Simulation summary

Ag8Cu8Hg8Ge7MoS32 in I-4, tetragonal
functional: r²SCAN
remark: the magnetic order is undecided
magnetic moment per atom: 0.0 μB/atom

SrMgH4 in Cmc21
functional: r²SCAN
formation enthalpy: -0.5 eV per atom

Fe-Co-Ni compound FeCo4Ni4 in I4/mmm, tetragonal
functional: r²SCAN
ρ: 9.01 g/cc
energy above the convex hull of competing phases: 45 meV per atom
E_coh: 4.71 eV per atom
total DOS at the Fermi energy: 0.66 per eV per atom

cadmium cyanamide in R-3m, rhombohedral
functional: r2SCAN+rVV10
ρ: 4.86 g/cc
energy above the convex hull of competing phases: -27 meV per atom
E_coh: 4.70 eV per atom

rubidium terbium telluride (RbTbTe2) in R-3m, rhombohedral
functional: r2SCAN+rVV10
cell volume per atom: 37 Å^3/atom

Pd2MnAl in I4/mmm
functional: PBEsol
cell volume per atom: 14 Å^3/atom

sodium lead bromide (Na2Pb3Br8) in R-3m, rhombohedral, (21-31) facet
functional: r2SCAN+rVV10
surface energy: 0.3 J/m²

CaSb4Te7 in P-3m1, trigonal
functional: HSE06+D3
formation enthalpy: -0.4 eV per atom

NdGaO3 in Pnma, (121) surface
functional: r²SCAN
remark: 4f levels left out
valence band maximum below the vacuum level: 6.5 eV

zirconium tin oxide (ZrSnO3) in I4/m, tetragonal
functional: r²SCAN
ρ: 5.10 g/cc
energy above the convex hull of competing phases: 194 meV per atom
E_coh: 6.11 eV per atom

GdRh2 in Fd-3m, (331) surface
functional: r²SCAN
electron work function: 3.5 eV

KYSiS4 in P21, (011) surface
functional: r²SCAN
surface energy: 0.3 J/m²